At the PBEsol ΔSCF on r²SCAN+rVV10 geometries level, a surface Si atom (bonded to 3 Si, and to Sb of the adsorbate; level with the adsorbate-free surface's top heavy atom) beside the adsorbed product of the step Si-H* + Sb(NMe2)3 → Si-Sb(NMe2)2* + HNMe2 on Si(100)-(2×1), with one H on each dimer atom (coverage 0.85 per nm²) (remark: its lab check passed, but had no case like this; the product may have lower forms; less sure, as electrons probably drifted into a level that the hole pulls down) shows a Si 2p3/2 core ionization energy (relative to the vacuum level of the surface with no adsorbate, calibrated using one experimental peak) of 104.07 eV and a ΔBE(Si 2p3/2) vs. the substrate peak of 0.08 eV.